{"compound": "CuAu-ordered GaAlAs₂", "space_group": "P4̄m2, tetragonal", "system": "Sb dopant on a Ga site (Sb_Ga), chemically ordered alloy", "method": "DFT-HSE06", "zero-phonon line (ZPL) for electron capture at q = +2 [eV]": 1.01, "lattice relaxation energy for electron capture by the +2 charge state [eV]": 0.22, "mean energy of the phonons coupled to electron capture by a center of charge +2 [meV]": 29, "lower bound on the Huang–Rhys factor S for electron capture in charge state +2": 7.7, "classical nonradiative multiphonon (NMP) barrier for electron capture in charge state +2 [eV]": 0.70, "luminescence band maximum for radiative capture of an electron by the defect with charge +2 [eV]": 0.79}
{"compound": "ferroelectric orthorhombic HfO₂", "system": "Au dopant on a Hf site (Au_Hf)", "method": "DD-RSH-CAM", "zero-phonon line (ZPL) for electron capture at q = -1 [eV]": 3.66, "lattice relaxation energy for electron capture by the -1 charge state [eV]": 1.53, "mean energy of the phonons coupled to electron capture by a center of charge -1 [meV]": 76, "lower bound on the Huang–Rhys factor S for electron capture in charge state -1": 20.2, "classical nonradiative multiphonon (NMP) barrier for electron capture in charge state -1 [eV]": 0.74, "luminescence band maximum for radiative capture of an electron by the defect with charge -1 [eV]": 2.13}
{"compound": "AlSb", "space_group": "F-43m", "system": "Ta on Al's site", "method": "DFT-HSE06", "zero-phonon line (ZPL) for electron capture at q = +1 [eV]": 1.41, "lattice relaxation energy for electron capture by the +1 charge state [eV]": 0.09, "luminescence band maximum for radiative capture of an electron by the defect with charge +1 [eV]": 1.32, "emission bandwidth at 300 K for electron capture by a center of charge +1 [eV]": 0.16}
{"compound": "tetragonal ZrO₂", "system": "Cu dopant on a Zr site (Cu_Zr)", "method": "r2SCAN with HSE06 band edges", "remark": "this method missed its lab check on levels", "zero-phonon line (ZPL) for electron capture at q = -1 [eV]": 3.70, "lattice relaxation energy for electron capture by the -1 charge state [eV]": 0.88, "mean energy of the phonons coupled to electron capture by a center of charge -1 [meV]": 54, "lower bound on the Huang–Rhys factor S for electron capture in charge state -1": 16.4, "classical nonradiative multiphonon (NMP) barrier for electron capture in charge state -1 [eV]": 2.25, "emission bandwidth at 300 K for electron capture by a center of charge -1 [eV]": 0.58}